Calculated properties

Q: What does r2SCAN+rVV10 with HSE06 band edges give for a selenium interstitial in SbAsSe$_3$ (No. 62) (in the growth that favours it most)?
A: The defect formation energy ΔH$_D$,q (q = +2, E$_F$ = E$_V$) is 0.49 eV, the defect formation energy ΔH$_D$,q (q = +1, E$_F$ = E$_V$) is 1.22 eV, the defect formation energy ΔH$_D$,q (q = 0, E$_F$ = E$_V$) is 1.66 eV, the defect formation energy ΔH$_D$,q (q = -1, E$_F$ = E$_V$) is 2.78 eV and the defect formation energy ΔH$_D$,q (q = -2, E$_F$ = E$_V$) is 3.42 eV.

Task: estimate the r2SCAN with HSE06 band edges result for an oxygen monovacancy in MoAl$_2$O$_6$ (No. 136) (site 8j at 0.3 0.3 0.33, in the growth that favours it most) (remark: further charges may be stable).
Answer: defect formation energy ΔH$_D$,q (q = +2, E$_F$ = E$_V$) -2.55 eV and defect formation energy ΔH$_D$,q (q = +1, E$_F$ = E$_V$) -0.78 eV

Task: estimate the r2SCAN with HSE06 band edges result for interstitial hydrogen in β-Li$_3$PO$_4$ (in the growth that favours it most).
Answer: defect formation energy ΔH$_D$,q (q = +1, E$_F$ = E$_V$) -1.51 eV, defect formation energy ΔH$_D$,q (q = 0, E$_F$ = E$_V$) 3.57 eV and defect formation energy ΔH$_D$,q (q = -1, E$_F$ = E$_V$) 8.14 eV

Task: estimate the r2SCAN with HSE06 band edges result for a phosphorus interstitial in KSi$_2$P$_3$ (No. 15) (in the growth that favours it most).
Answer: defect formation energy ΔH$_D$,q (q = +1, E$_F$ = E$_V$) 0.56 eV, defect formation energy ΔH$_D$,q (q = 0, E$_F$ = E$_V$) 2.04 eV and defect formation energy ΔH$_D$,q (q = -1, E$_F$ = E$_V$) 3.61 eV

Q: What does r2SCAN with HSE06 band edges give for Cr on Zn's site in ZnBe3Te4 (P-43m) (in the growth that favours it most)?
A: The defect formation energy ΔH$_D$,q (q = +2, E$_F$ = E$_V$) is 1.28 eV, the defect formation energy ΔH$_D$,q (q = +1, E$_F$ = E$_V$) is 0.84 eV, the defect formation energy ΔH$_D$,q (q = 0, E$_F$ = E$_V$) is 1.17 eV and the defect formation energy ΔH$_D$,q (q = -1, E$_F$ = E$_V$) is 2.54 eV.

Q: What does r2SCAN+rVV10 with HSE06 band edges give for nitrogen on the tellurium site in Mg$_2$TeSe (No. 8) (site 2a at 0.67 0 0.53, in the growth that favours it most) (remark: further charges may be stable)?
A: The defect formation energy ΔH$_D$,q (q = 0, E$_F$ = E$_V$) is 2.43 eV and the defect formation energy ΔH$_D$,q (q = -1, E$_F$ = E$_V$) is 3.02 eV.

Task: estimate the r2SCAN with HSE06 band edges result for fluorine on the oxygen site in Ba$_4$NaSb$_3$O$_{12}$ (No. 229) (site 12e at 0.27 0 0, in the growth that favours it most).
Answer: defect formation energy ΔH$_D$,q (q = +1, E$_F$ = E$_V$) -2.06 eV and defect formation energy ΔH$_D$,q (q = -1, E$_F$ = E$_V$) 4.42 eV

Q: What does r2SCAN+rVV10 with HSE06 band edges give for a selenium-on-thallium antisite in DyTlSe$_2$ (No. 166) (in the growth that favours it most) (remark: further charges may be stable)?
A: The defect formation energy ΔH$_D$,q (q = +1, E$_F$ = E$_V$) is 2.02 eV, the defect formation energy ΔH$_D$,q (q = 0, E$_F$ = E$_V$) is 1.23 eV, the defect formation energy ΔH$_D$,q (q = -1, E$_F$ = E$_V$) is 1.24 eV, the defect formation energy ΔH$_D$,q (q = -2, E$_F$ = E$_V$) is 2.32 eV and the defect formation energy ΔH$_D$,q (q = -3, E$_F$ = E$_V$) is 3.23 eV.

Q: What does r2SCAN with HSE06 band edges give for P vacancy in CoP3 (Im-3) (in the growth that favours it most) (remark: further charges may be stable)?
A: The defect formation energy ΔH$_D$,q (q = -2, E$_F$ = E$_V$) is 2.75 eV and the defect formation energy ΔH$_D$,q (q = -3, E$_F$ = E$_V$) is 3.35 eV.

Q: What does r2SCAN with HSE06 band edges give for Zn vacancy in ZnPtF6 (R-3) (in the growth that favours it most) (remark: further charges may be stable)?
A: The defect formation energy ΔH$_D$,q (q = 0, E$_F$ = E$_V$) is 1.46 eV, the defect formation energy ΔH$_D$,q (q = -1, E$_F$ = E$_V$) is 3.05 eV and the defect formation energy ΔH$_D$,q (q = -2, E$_F$ = E$_V$) is 5.37 eV.

Q: What does r2SCAN with HSE06 band edges give for a gallium-on-nitrogen antisite in Ga$_7$BN$_8$ (No. 8) (site 4b at 0.08 0.28 0.53, in the growth that favours it most) (remark: further charges may be stable)?
A: The defect formation energy ΔH$_D$,q (q = -2, E$_F$ = E$_V$) is 10.90 eV.

Task: estimate the r2SCAN with HSE06 band edges result for oxygen on the nitrogen site in chalcopyrite-type CuPN$_2$ (in equilibrium with the phases into which the crystal would decompose).
Answer: defect formation energy ΔH$_D$,q (q = +1, E$_F$ = E$_V$) 0.28 eV, defect formation energy ΔH$_D$,q (q = 0, E$_F$ = E$_V$) 2.57 eV and defect formation energy ΔH$_D$,q (q = -1, E$_F$ = E$_V$) 4.51 eV

Q: What does r2SCAN+rVV10 with HSE06 band edges give for fluorine on the selenium site in SnBeAg$_2$Se$_4$ (No. 82) (in the growth that favours it most)?
A: The defect formation energy ΔH$_D$,q (q = +1, E$_F$ = E$_V$) is 1.56 eV, the defect formation energy ΔH$_D$,q (q = 0, E$_F$ = E$_V$) is 2.07 eV and the defect formation energy ΔH$_D$,q (q = -1, E$_F$ = E$_V$) is 2.63 eV.

Q: What does r2SCAN with HSE06 band edges give for a magnesium-on-lithium antisite in Li$_2$Mg$_2$S$_3$O$_{12}$ (No. 60) (in the growth that favours it most)?
A: The defect formation energy ΔH$_D$,q (q = +1, E$_F$ = E$_V$) is -2.48 eV, the defect formation energy ΔH$_D$,q (q = 0, E$_F$ = E$_V$) is 3.64 eV and the defect formation energy ΔH$_D$,q (q = -1, E$_F$ = E$_V$) is 7.95 eV.

Task: estimate the r2SCAN with HSE06 band edges result for lithium on the calcium site in Ca$_2$Ba$_3$Si$_2$N$_6$ (No. 15) (in the growth that favours it most) (remark: further charges may be stable).
Answer: defect formation energy ΔH$_D$,q (q = +1, E$_F$ = E$_V$) 2.48 eV, defect formation energy ΔH$_D$,q (q = 0, E$_F$ = E$_V$) 1.79 eV and defect formation energy ΔH$_D$,q (q = -1, E$_F$ = E$_V$) 2.20 eV

Q: What does r2SCAN with HSE06 band edges give for O vacancy in YMo2SbO9 (C2/c) (site 8f at 0.08 0.01 0.9, in the growth that favours it most)?
A: The defect formation energy ΔH$_D$,q (q = +2, E$_F$ = E$_V$) is -3.08 eV, the defect formation energy ΔH$_D$,q (q = +1, E$_F$ = E$_V$) is -0.77 eV, the defect formation energy ΔH$_D$,q (q = 0, E$_F$ = E$_V$) is 2.76 eV, the defect formation energy ΔH$_D$,q (q = -1, E$_F$ = E$_V$) is 6.46 eV and the defect formation energy ΔH$_D$,q (q = -2, E$_F$ = E$_V$) is 11.63 eV.